{"formula": "Ba2CuTeO6", "sg": "P-1", "xc": "r2SCAN meta-GGA", "elastic constant C24 [GPa]": -3.2, "elastic constant C25 [GPa]": -8.8, "elastic constant C26 [GPa]": -2.9, "elastic constant C34 [GPa]": 2.0, "elastic constant C35 [GPa]": -4.4, "elastic constant C36 [GPa]": -1.8}
{"formula": "BaTiO3", "sg": "P21/m", "xc": "r2SCAN meta-GGA", "elastic constant C11 [GPa]": 86.0, "elastic constant C12 [GPa]": 19.3, "elastic constant C13 [GPa]": 38.6, "elastic constant C22 [GPa]": 162, "elastic constant C23 [GPa]": 32.1, "elastic constant C33 [GPa]": 85.6}
{"formula": "Sr3Cu4Al2", "sg": "C2/m", "xc": "r2SCAN meta-GGA", "elastic constant C46 [GPa]": 7.9}
{"formula": "C6H14Cl4N4", "sg": "Pnnm", "xc": "r2SCAN+rVV10", "elastic constant C11 [GPa]": 37.0, "elastic constant C12 [GPa]": 23.2, "elastic constant C13 [GPa]": 7.9, "elastic constant C22 [GPa]": 45.5, "elastic constant C23 [GPa]": 21.4, "elastic constant C33 [GPa]": 51.3}